DFT results

Task: estimate the SCAN+rVV10 result for RuNi₄Al₅ [P4/m] (remark: doubtful: it includes the strain energy of another functional's geometry).
Answer: heat of formation -0.81 eV atom⁻¹

Task: estimate the DFT (r2SCAN) result for In₂Al₅P₂As₅ [R3m].
Answer: heat of formation -0.56 eV atom⁻¹